Calculated properties

crystal  system  functional  remark  thermodynamic threshold energy at 0 K [eV]
F⁻ formation from gaseous AsF5 by electron-induced ion-pair dissociation, leaving AsF4⁺  -  CCSD(T)//ωB97X-D3(BJ)  not checked against measurements  10.38
gas-phase dissociative ionization e⁻ + HfCp2Br → HfCp2 + Br⁺ + 2 e⁻  -  PBE0-D3(BJ)//ωB97X-D3(BJ)  not checked against measurements; a ground state's spin is unsure  16.50
Se(NCO)⁻ formation by electron attachment to gas-phase SeH(NCO) with loss of a neutral hydrogen atom  -  B2GP-PLYP-D3(BJ)//ωB97X-D3(BJ)  not checked against measurements  0.34
the gas-phase dissociative electron attachment e⁻ + W(OH)4 → W(OH)3⁻ + OH  -  B2GP-PLYP-D3(BJ)//ωB97X-D3(BJ)  not checked against measurements; spin-contaminated  3.68
gas-phase dissociative electron attachment e⁻ + SiHMeCl2 → SiHMeCl⁻ + Cl  -  CCSD(T)//ωB97X-D3(BJ)  not checked against measurements  3.18
electron ionization of gaseous ScH with loss of a neutral hydrogen atom to leave Sc⁺ + 2e⁻  -  r2SCAN-D4//ωB97X-D3(BJ)  not checked against measurements; a ground state's spin is unsure; an electronic state is unsure  8.69
gas-phase dissociative ionization e⁻ + norbornadiene → C7H7⁺ (SMILES C1=CC2C=C[C]1C2) + H + 2 e⁻  parent molecule: bicyclo[2.2.1]hepta-2,5-diene  ωB97M-V//ωB97X-D3(BJ)  -  11.83
appearance of O⁺ from gaseous CrO(OH) under electron impact (co-products: Cr(OH) + 2 e⁻)  -  ωB97M-V//ωB97X-D3(BJ)  not checked against measurements  18.88